Task: estimate the r2SCAN result for cubic ZrN [Fm-3m] (pulled along [100] under a steady isostatic pressure of 4 GPa, otherwise free to deform, stress and strain zeroed after pressurization).
Answer: strain enthalpy (at 1% tensile strain) 1.9 meV/atom, strain enthalpy (at 2.5% tensile strain) 11.2 meV/atom, strain enthalpy (at 5% tensile strain) 41.3 meV/atom and strain enthalpy (at 7.5% tensile strain) 84.9 meV/atom